MnPt (space group Pmma, No. 51); PBEsol+DMFT; maximum long-time d-shell magnetic moment in the paramagnetic phase: 3.710 Bohr magnetons; max. instantaneous d moment: 3.850 Bohr magnetons
Mo3WS12 (space group P4, No. 75); PBEsol+DMFT; maximum long-time d-shell magnetic moment in the paramagnetic phase: 0.054 Bohr magnetons; max. instantaneous d moment: 1.653 Bohr magnetons